formula; symmetry; system; functional; remark; result
a-Si3N4 with an areal density of 4.3 per nm² for NH2 and 4.3 per nm² for NH; -; "reaction N-[C3H7Cl2Si]* + HfCp(NMe2)3 → N-Hf(C5H5)(NMe2)2* + [C3H7Cl2Si]NMe2 (HfCp(NMe2)3 = (cyclopentadienyl)tris(dimethylamido)hafnium) at a full inhibitor layer of trichloro(propyl)silane (bound by Si(nPr)Cl3 + H* → SiC3H7Cl2* + HCl; 2.6 per nm²), 1.16 nm² cell, gas at 10 Pa"; transition-state theory on HSE06-D3(BJ)//r2SCAN+rVV10; "not checked against measurements; from a constrained structure, not a true saddle; its edge-sharing tetrahedra may be unusually reactive; one patch of a glass that a learned potential made; the slab has a lower form; with estimated vibrations"; log10(k/s⁻¹) from the adsorbed state at 250 °C -59.5
dissociation of adsorbed cyclo[C(CH2CH3)CH2CH2CH2CH2] into cyclo[C(CH2CH3)CH2CH2CH2CH]* and H* on Al/Ni-terminated NiAl(110); -; -; optB88-vdW//rev-vdW-DF2; not checked against measurements; ΔE of reaction with adsorbates at infinite separation -0.34 eV
Si(100)-(2×1), with one H on each dimer atom; -; "etch step (*O)(*Si)(*SiH)SiF + HF(g) + H2O(g) → (*Si)(*SiH)SiF2···*OH + H2O(g) (HF adding across the Si-O back bond, with H2O as the proton's relay; O inserted in one of its back bonds), 1.18 nm² cell"; transition-state theory on HSE06-D3(BJ)//r2SCAN+rVV10; "r2SCAN+rVV10 missed its lab check on barriers; the products lie above the transition state"; "base-10 logarithm of the first-order rate constant in s⁻¹ for reaction of the adsorbed reactant at 25 °C -1.2; base-10 logarithm of the first-order rate constant in s⁻¹ for reaction of the adsorbed reactant at 250 °C 4.0; base-10 logarithm of the first-order rate constant in s⁻¹ for reaction of the adsorbed reactant at 600 °C 6.7"
reaction FeI2(CO)3(g) + e⁻ → FeI2(CO)2(g) + CO⁺(g) + 2e⁻; -; -; r2SCAN-D4//ωB97X-D3(BJ); "not checked against measurements; a ground state's spin is unsure"; reaction threshold energy from thermochemistry at 0 K 14.70 eV
amorphous In-Ga-Zn oxide (In:Ga:Zn = 1:1:4); -; "O atom (bonded to 4 Zn; 3.61 Å from the defect) (the higher in shift of 2 such) at interstitial H (charge +1; as a hydroxyl; nearest metals Zn at 2.3 Å, Zn at 2.4 Å, Zn at 2.4 Å, Zn at 2.6 Å and Zn at 2.7 Å)"; r2SCAN meta-GGA; "not checked against measurements; a learned potential made the glass; includes a lasting rearrangement of the glass; without the cell's charged background, about 0.2 eV higher per unit of positive charge; with the core hole its sign may differ"; "initial-state O 1s core-level binding energy shift relative to the O average in the defect-free film 0.12 eV; change in the atom's initial-state O 1s binding energy on introducing the defect 0.09 eV"
SiMe3Cl adsorbed on aminated monoclinic HfO2(001), with 3.8 bridging NH2 and 3.8 bridging OH per nm²; -; coverage 0.95 per nm², intact; RPBE-D3//r2SCAN+rVV10; "not checked against measurements; the surface is metastable, as it has a lower form; at best metastable, as a reacted form is lower in r2SCAN+rVV10"; electronic adsorption energy ΔE_ads, exothermic negative -0.52 eV
silicon carbide; F-43m, no. 216; vacant C site at the C-core Lomer edge dislocation, Burgers vector 1/2⟨110⟩, line along ⟨110⟩, glide plane (001), core structure: 5/7 ring, one defect per 12.3 Å of line; HSE06 on r2SCAN geometries; "the same calculation in r2SCAN missed its lab check in Si; the crystal between the cell's cores is strongly sheared"; "binding energy to the dislocation (positive = attractive) at a Fermi level 0.34 eV above the VBM 1.46 eV; binding energy to the dislocation (positive = attractive) at a Fermi level 2.18 eV above the VBM 2.14 eV"
SiH3CH3 adsorbed on the (010) surface of NiSi with mixed Ni/Si termination (lattice parameters b < a < c); -; -; detailed balance with unit sticking on r2SCAN+rVV10//rev-vdW-DF2; the same calculation in rev-vdW-DF2 missed its lab check on binding energies; "lg(k_des/s⁻¹) at T = 200 °C 5.5; lg(k_des/s⁻¹) at T = 300 °C 7.4; lg(k_des/s⁻¹) at T = 400 °C 8.7"
reaction Rh(acac)3* → Rh(CH3C(O)CHC(CH2)O)(acac)2* + H* on Si-terminated MnP-type RhSi(011) (axes b < a < c); -; acac: acetylacetonate; harmonic transition-state theory on RPBE//rev-vdW-DF2; the barrier may be too low, as DFT didn't follow the whole path; "log10 of the reverse reaction rate per site in s⁻¹ at unit coverages and 300 °C -9.5; log10 of the reactive sticking probability at 300 °C -25.2"
5-cation-layer rutile (P42/mnm) SnO2(101) slab in vacuum; -; bare; r2SCAN+rVV10; not checked against measurements; "out-of-plane distance between metal-ion layers 1 and 2, numbered from each free surface and averaged over the two 2.609 Å; out-of-plane distance between metal-ion layers 2 and 3, numbered from each free surface and averaged over the two 2.663 Å"
amorphous gallium-zinc oxide (1:2 Ga:Zn); -; "O atom (bonded to 1 Ga and 3 Zn; 2.40 Å from the defect) at an O vacancy (charge +2; the missing O was bonded to 2 Ga and 2 Zn; nearest metals Zn at 1.6 Å, Zn at 2.1 Å, Ga at 2.4 Å, Ga at 2.9 Å and Zn at 3.1 Å)"; r2SCAN meta-GGA; "such values missed their lab check; a learned potential made the glass; includes a lasting rearrangement of the glass"; "C_Q (e²qQ/h) of ¹⁷O -1.46 MHz; ηQ 0.80"
Si substitutional at the Mo site of freestanding single-layer 2H-MoSe2; -; -; r2SCAN+rVV10; -; stable defect charge q (EF = midgap) 0.00 e
clean Mo(110); -; "C atom (in C2H6Si; bonded to 3 H and Si, and to Mo of the surface) of the adsorbed product of the step SiMe3* → SiMe2* + Me* (earlier: SiMe3(NMe2) dissociates at its bond to NMe2), coverage 0.89 per nm²"; PBEsol ΔSCF on r2SCAN+rVV10 geometries; "its lab check passed, but had no case like this; the product may have lower forms"; C 1s BE (vs. EF, one-point calibration to experiment) 284.03 eV
CsCl-type ruthenium aluminide; -; Au on the Ru site; RPBE; not checked against measurements; "V_rel 3.7 Å³; dE_f/dε for biaxial strain in the (001) plane, tension positive -47 meV/%; slope of defect formation energy vs. axial tensile strain, uniaxial stress in the [100] direction -16 meV/%"
diffusion of the Si self-interstitial along the coincidence interface of B20 CoSi(001) with Ti-terminated TiN(111); -; matched at 6:15 surface cells, rotated by 0°, TiN strained by 1.5% and -2.4%; RPBE; "the same calculation in r2SCAN missed its lab check; an idealized interface; not relaxed in its magnetic state; the defect's lowest form includes an antisite, and might come apart; the interface was relaxed in a higher electronic state"; "lowest-direction migration energy relative to bulk 1.11 eV; migration barrier in the easiest direction minus the bulk's, plus the segregation energy -3.19 eV"
scandium monosilicide; Cmcm, no. 63; off-center Si_Sc; r2SCAN + dilute-defect thermodynamics; not checked against measurements; low-temperature effective formation energy at exact stoichiometry 2.97 eV
amorphous Ta2O5 with 4.7 OH per nm²; -; reaction Ru(acac)2(CO)2 → Ru(acac)(CO)2* + acac* (Ru(acac)2(CO)2 = bis(acetylacetonato)dicarbonylruthenium), 1.27 nm² cell; rev-vdW-DF2//r2SCAN+rVV10; "not checked against measurements; one patch of a glass that a learned potential made; the slab has a lower form"; ΔE_rxn (separated reactants → adsorbed products, surface annealed) -0.08 eV
the reaction W((CH3)3CN)2* → W((CH3)3CN)* + (CH3)3CN* on Si-terminated tetragonal WSi2(112); -; -; harmonic transition-state theory on rev-vdW-DF2; "this method missed its lab check on barriers; a much lower path may exist"; "log10 of the rate constant of the forward reaction in s⁻¹ at 200 °C -4.5; log10 of the rate constant of the forward reaction in s⁻¹ at 300 °C -1.3; log10 of the rate constant of the forward reaction in s⁻¹ at 400 °C 0.9; log10 of the reverse reaction rate per site in s⁻¹ at unit coverages and 300 °C -2.0"
aqueous cleavage of the In-N bond of [In(OH)3-NH2]⁻ (a cluster model of InN in an alkali) by acid hydrolysis with H3O⁺; -; 3 further explicit waters, etchant at 1 mol/L, hydrolysis; PBE0-D3(BJ)/SMD//B3LYP-D4; "this method missed its lab check; includes the metal's uptake of water; the metal may hold too few waters"; "G(reactant complex) − G(separated reactants) at 25 °C -114.4 kJ/mol; Gibbs free energy of activation for In–N bond cleavage at 25 °C relative to the separated reactants -73.6 kJ/mol; Gibbs free energy of the product complex relative to the separated reactants at 25 °C -103.0 kJ/mol"
SiHF2* dissociation to SiF2* + H* at the (211) surface of rhodium; -; -; rev-vdW-DF2; "this method missed its lab check; the saddle is mainly another motion than the bond's breaking"; intrinsic activation energy of the surface step, from the adsorbed reactant 0.03 eV
SiF2 adsorbed on bare Ru(0001); -; coverage 0.99 per nm², intact; vdW-DF2; the same calculation in r2SCAN+rVV10 missed its lab check; electronic adsorption energy ΔE_ads, exothermic negative -1.97 eV
aqueous conversion of [Ru(C7H3NO4)(H2O)3]⁺ (distorted octahedral, doublet, ligand bound by 2 carboxyl O and 1 ring N) to [Ru(C7H4NO4)(OH)(H2O)3]⁺ (octahedral, doublet, ligand bound by 1 carboxyl O and 1 ring N, protonated at carboxyl O); -; "balanced by liquid water; ligand, in any protonation state: dipicolinate"; PBE0-D3(BJ)/SMD//B3LYP-D4 with no outer waters; not checked against measurements; standard Gibbs energy change (ΔG°, 25 °C) 33.4 kJ/mol
isolated system of one neutral copper atom and one neutral platinum atom; -; lowest electronic state found, classical scattering by the repulsive part of the potential, Pt striking Cu at rest, by laboratory energy; scalar-relativistic r2SCAN; not checked against measurements; "Sn(E = 407 eV) 657 eV Å²; Sn(E = 1221 eV) 1280 eV Å²; Sn(E = 4070 eV) 2460 eV Å²; Sn(E = 12210 eV) 4180 eV Å²"
the reactant complex of the gas-phase abstraction MoHCp(CO)3 + H → MoCp(CO)3 + H2; -; doublet; ωB97X-D3(BJ); -; "scissile Mo–H bond distance 1.70 Å; Mayer bond order of the Mo–H bond broken in the reaction 0.72; interatomic distance for the H-H bond made in the reaction 3.43 Å; H–H Mayer bond order (bond formed in the reaction) 0.00"